Calculated properties

rev-vdW-DF2//r2SCAN+rVV10 run on clean AlN(101̄0) surface, reaction N2H4(g) → NH2* + NH2* (dissociative adsorption; NH2 goes to the Al atom and NH2 to the N atom) at two top atoms that face each other across a trough (bare Al and bare N), simulation cell of area 1.23 nm² (remark: not checked against measurements) finished: adsorption energy prior to reaction (negative values indicate binding) = -2.62 eV, energy of reaction from isolated reactants to product = -2.20 eV